{"formula": "TaVO3F4", "sg": "Cc", "xc": "DFT (r2SCAN)", "bulk elastic modulus [GPa]": 12}
{"formula": "K3O3Ru", "sg": "P4_2/mnm, tetragonal", "xc": "DFT (r2SCAN)", "bulk elastic modulus [GPa]": 40}
{"formula": "SrHfF6", "sg": "Fm-3m", "xc": "DFT (r2SCAN)", "bulk elastic modulus [GPa]": 52}
{"formula": "Bi2CaO6", "sg": "P4_2/mnm, tetragonal", "xc": "DFT (r2SCAN)", "bulk elastic modulus [GPa]": 123}
{"formula": "ordered Sr0.5Ca0.5Sn2", "sg": "P-3m1, trigonal", "xc": "DFT (r2SCAN)", "bulk elastic modulus [GPa]": 40}
{"formula": "Pd4Sb4TiY3", "sg": "P-43m, cubic", "xc": "DFT (r2SCAN)", "bulk elastic modulus [GPa]": 98}
{"formula": "Ga4Ni8Ta3V", "sg": "Pm-3m, cubic", "xc": "DFT (r2SCAN)", "bulk elastic modulus [GPa]": 212}
{"formula": "TiNiGe", "sg": "R3m", "xc": "DFT (r2SCAN)", "bulk elastic modulus [GPa]": 158}
{"formula": "MnFe3F10", "sg": "P1", "xc": "r2SCAN+U", "bulk elastic modulus [GPa]": 64}
{"formula": "NaAg2F6", "sg": "C2/c", "xc": "DFT (r2SCAN)", "bulk elastic modulus [GPa]": 47}
{"formula": "ordered AgTe0.5S1.5", "sg": "Cc, monoclinic", "xc": "r2SCAN+rVV10", "bulk elastic modulus [GPa]": 31}
{"formula": "TiV2Pd9", "sg": "P-3m1", "xc": "DFT (r2SCAN)", "bulk elastic modulus [GPa]": 185}
{"formula": "CrGaNNb3", "sg": "P2_13, cubic", "xc": "DFT (r2SCAN)", "bulk elastic modulus [GPa]": 199}
{"formula": "GeH3N2NaO3Rb4", "sg": "P-1, triclinic", "xc": "DFT (r2SCAN)", "bulk elastic modulus [GPa]": 22}
{"formula": "La2Co3", "sg": "Cmce", "xc": "DFT (r2SCAN)", "bulk elastic modulus [GPa]": 64}
{"formula": "Hg5NiPd6", "sg": "P4/nmm, tetragonal", "xc": "DFT (r2SCAN)", "bulk elastic modulus [GPa]": 137}
{"formula": "As2AuCl2Cu5Li6O", "sg": "P4/mmm, tetragonal", "xc": "DFT (r2SCAN)", "bulk elastic modulus [GPa]": 52}
{"formula": "Cs8AuTl3In5Ga3", "sg": "R-3", "xc": "r2SCAN+rVV10", "bulk elastic modulus [GPa]": 14}
{"formula": "CsLaFe12O20", "sg": "F23", "xc": "r2SCAN+U", "bulk elastic modulus [GPa]": 80}
{"formula": "Al8Co4Y", "sg": "I4/mmm, tetragonal", "xc": "DFT (r2SCAN)", "bulk elastic modulus [GPa]": 126}
{"formula": "Fe5SiB2", "sg": "I4/mcm", "xc": "DFT (r2SCAN)", "bulk elastic modulus [GPa]": 205}
{"formula": "Ga2Na2Te3", "sg": "C2/m, monoclinic", "xc": "DFT (r2SCAN)", "bulk elastic modulus [GPa]": 24}
{"formula": "AsBa2N3", "sg": "Cmcm, orthorhombic", "xc": "DFT (r2SCAN)", "bulk elastic modulus [GPa]": 83}
{"formula": "BeB2O4", "sg": "I4cm", "xc": "DFT (r2SCAN)", "bulk elastic modulus [GPa]": 72}